* cinnabar HgTe, point defect Co_Hg, 16.7% Co substitution: PBEsol+DMFT long-time d-shell moment in the paramagnet (maximum over sites) 0.395 μ_B, largest unscreened (instantaneous) d-shell local moment 1.370 μ_B
* CoCu₅Sn₆ (R-3, #148): DFT-HSE06 average DOS within approximately ±0.4 eV of the Fermi level 0.347 states/eV per atom